Compound; Space group; System; Functional; Result; lab value
ScZrS2; P63/mmc; -; PBEsol; compression modulus 128 GPa; -
MgNaSe2TeY; R3m; -; r²SCAN; average volume per atom 27.9 Å³/atom; -
Ga; Pnnm; (101) surface; PBEsol; surface energy γ 0.42 J m-2; Ga (Cmce): mean surface energy 0.77 J/m² (293 K)
IrSbTe; P2_13; -; r2SCAN+D4; crystal density 11.06 g/cm3; density 11.2 g/cm³ (pyrite type, 298 K, ordered, X-ray density)